Computed values

Fr₂NaBiBr₆ (space group Fm3̄m) by r2SCAN+rVV10 -> bulk modulus 20 GPa
Nb₂Rh₃In (space group P4/mmm) by r2SCAN -> colour CIELAB (L*) 82, colour CIELAB (a*) -1, colour CIELAB (b*) 5, colour CIELAB (C*) 5
Hf₃NbC₂N₂ (space group R3̄m) by r2SCAN -> plasma frequency 6.23 eV, rms Fermi velocity 7.93 ×10⁵ m/s, resistivity times mean free path 10.4 ×10⁻¹⁶ Ω m², lowest plasma frequency 5.32 eV, highest plasma frequency 6.64 eV, resistivity times mean free path along best axis 9.30 ×10⁻¹⁶ Ω m²
KScIn₂Cl₆ (space group R3̄) by r2SCAN+rVV10 shifted to the HSE06 gap -> refractive index at long wavelengths 1.91, electronic permittivity 3.65, refractive index at 589 nm 1.98, birefringence at long wavelengths 0.022, birefringence at 589 nm 0.025, Abbe number 19
Sr2Pd4CuGe3 (space group P-4m2) by r2SCAN -> formation energy -0.64 eV/atom
C₁₀H₁₁N₃O₃ (space group P1̄) by r2SCAN+rVV10 shifted to the HSE06 gap -> refractive index at 589 nm (at 36° from b) 1.52, refractive index at 589 nm (at 47° from a) 1.93, refractive index at 589 nm (at 18° from c) 2.18
La₂Au₄InSi₃ (space group P4̄m2) by r2SCAN -> mean Bader basin volume (La) 21.8 Å³, mean Bader basin volume (Au) 23.9 Å³, mean Bader basin volume (In) 19.0 Å³, mean Bader basin volume (Si) 16.5 Å³
C26H38Ge2N4 (space group P-1) by r2SCAN+rVV10 -> mean Bader charge (N) -1.35 e, mean Bader charge (H) 0.01 e, mean Bader charge (Ge) 1.01 e, mean Bader charge (C) 0.11 e
Zr4SiC2Sb (space group P-6m2) by r2SCAN -> quadrupole coupling size (Sb) 310 MHz, highest NQR line (Sb) 93.0 MHz
Eu₂SiO₃Cl₂ (space group I4/m) by r2SCAN -> elastic constant (C11) 126 GPa, elastic constant (C12) 52.6 GPa, elastic constant (C13) 34.6 GPa, elastic constant (C33) 93.1 GPa, elastic constant (C44) 15.9 GPa, elastic constant (C66) 26.1 GPa
Rh₂PdZn₉ (space group P4/mmm) by r2SCAN -> shear modulus 46.6 GPa, Young's modulus 126 GPa, Poisson ratio 0.35, density 9.17 g/cm³, hydrostatic bulk modulus 143 GPa, universal anisotropy index 2.3
ordered HgSe₀.₈S₀.₂ (space group R3m) by r2SCAN+rVV10 -> nearest neighbours (Hg–S) 2.55 Å, nearest neighbours (Hg–Se) 2.65 Å